Calculated properties

monoclinic SiGe5N8 (space group Pm), point defect Sb_Ge (site 3 of 5), 1 in 10
functional: AM05
remark: doubtful: it includes the strain energy of another functional's geometry
substitution energy: 3.73 eV

trigonal AlGa2Sb3 (space group P3m1), point defect Zn_Al, 1 in 4
functional: DFT (LDA)
substitution energy: 0.57 eV

tetragonal ThOSe (space group P4/nmm), point defect As_Se, 1 in 8
functional: DFT-PBEsol
remark: doubtful
substitution energy: 2.44 eV

trigonal Sn3CGe2 (space group P3m1), point defect Sb_Sn (next to 4 Ge), 1 in 12
functional: DFT-r2SCAN
remark: doubtful: it includes the strain energy of another functional's geometry
substitution energy: 0.32 eV

P, As substituting for P in a sheet, under +0.8% of biaxial strain in its plane, 1 in 32
functional: DFT-PBE
substitution energy: 0.13 eV

orthorhombic InScYN3 (space group Imm2), point defect Sn_In, 1 in 5
functional: DFT-PBE
substitution energy: 0.88 eV

trigonal Cd3ZnSe2Te2 (space group P3m1), point defect In_Cd (next to 4 Te), 1 in 12
functional: DFT-PBE
substitution energy: 0.68 eV

rhombohedral GaIn3S6 (space group R3), point defect Ge_In (site 3 of 3), 1 in 9
functional: DFT-PBEsol
substitution energy: 1.18 eV

trigonal GeSSe (space group P3m1), point defect Sb_Se, 1 in 9
functional: PBE+D3
remark: doubtful: it includes the strain energy of another functional's geometry
substitution energy: -0.17 eV

tetragonal HfTi2CN2 (space group I4/mmm), point defect Sn_Ti, 1 in 10
functional: PW91
remark: doubtful: it includes the strain energy of another functional's geometry
substitution energy: 6.19 eV

Cu2ZnSnSe4 (space group I-42m), Pb substituting for Cu, 1 in 8
functional: DFT-PBEsol
substitution energy: 1.07 eV

CoCu2Al (space group P4mm), Pt substituting for Cu (next to 2 Al, 4 Co and 8 Cu), 1 in 16
functional: DFT-PBEsol
substitution energy: -0.46 eV